formula, space group, system, method, result
hexagonal Al₆PtSi₂, "P6̄2m, #189", -, MS-B86bl, calculated band gap 0.0 eV
rhombohedral SnHg₄Se₃Te₂, "R3m, #160", -, r2SCAN, density 9.008 g/cm³; mean distance to the nearest neighbour 2.932 Å; lattice constant a 4.193 Å; lattice constant c 51.32 Å; mean distance from the Hg site to its 6 nearest neighbours 2.978 Å
rhombohedral LaNa₂CsCl₆, "R3, #146", -, r2SCAN, static dielectric constant 6
tetragonal PbAg₂BeS₄, "I4̄, #82", -, PBEsol, formation energy -0.3 eV per atom
orthorhombic SiSeS, "I2₁2₁2₁, #24", -, PBEsol, highest zone-centre vibration of the computed cell 526.0 cm⁻¹; energy of mixing from SiS2 and SiSe2 in the I-42d structure 6.416 meV/atom
hexagonal ordered BaZnSi₀.₅Ge₀.₅, "P6̄m2, #187", -, MACE-MPA-0 (machine-learned potential), formation energy -0.4 eV per atom
tetragonal AlInCuLiSe₄, "I4̄, #82", -, PBEsol+D3, formation energy -0.7 eV per atom
rhombohedral RuIr, "R3̄m, #166", -, PBEsol, "density of states within about 0.2 eV of the Fermi level 0.890 states/eV per atom; mean Fermi velocity 7.092 10⁵ m/s; Drude plasma energy (mean over directions) 9.944 eV; Drude plasma energy (in the basal plane) 10.12 eV; Drude plasma energy (along c) 9.584 eV; resistivity times mean free path, ρλ (mean over directions) 4.013 10⁻¹⁶ Ω m²"
Mg3PCl3, Pm-3m, -, LDA, volume 19 Å³ per atom
In2Ga2S3Se, R3m, -, SevenNet-0+D3(BJ) (machine-learned potential), formation energy -0.6 eV per atom
monoclinic C₂BiO₃, "C2/m, #12", -1.6% biaxial strain parallel to (100), r2SCAN+D3(BJ), "energy relative to the unstrained cell 3.237 meV/atom; mean in-plane stress, positive in tension -2.401 GPa"
Zr2TiAuN, P4/mmm, -, r2SCAN, formation energy -1.1 eV per atom
pyrochlore lutetium hafnate, "Fd3̄m, #227", -, r2SCAN, static dielectric constant 58
trigonal Co₉TiTa₂, "P3̄m1, #164", -3% biaxial strain parallel to (0001), EAM (force field), lowest optical phonon at the zone centre (negative if imaginary) 84.97 cm⁻¹
Na2YBiTe4, P2/m, -1% biaxial strain in the (100) plane, mBJ, calculated smallest direct gap 2.029 eV
orthorhombic ordered In₀.₂₅Ga₀.₇₅Sb₀.₇₅As₀.₂₅, "Pmm2, #25", "+1.5% strain along the [100] axis, no transverse cell relaxation", PBEsol, lowest optical phonon at the zone centre (negative if imaginary) 39.43 cm⁻¹